Calculated properties

- SiH3 adsorbed on Mo(321): rev-vdW-DF2 (remark: this method missed its lab check) formation energy ΔE_f with respect to gaseous SiH4 and H2 -2.44 eV
- CC(C)O adsorbate on Ru(10-15): r²SCAN+rVV10//rev-vdW-DF2 (remark: the same calculation in rev-vdW-DF2 missed its lab check) formation energy relative to CH4(g), H2O(g) and H2(g) 4.08 eV
- interstitial O in loosely packed, low-density amorphous InGaZnO4 (4.75 g/cm³), at a site where it rests at charge 0 as a peroxide ion, with O bonded to In at 2.17 Å, In at 2.25 Å, and O bonded to Zn at 2.09 Å, In at 2.16 Å, Fermi level at the conduction band minimum, against ½O2: HSE06 (relaxed in HSE06) (remark: a learned potential made the glass; not checked against measurements, and a related check on crystals missed; one site in one model) defect formation energy, q = 0 0.46 eV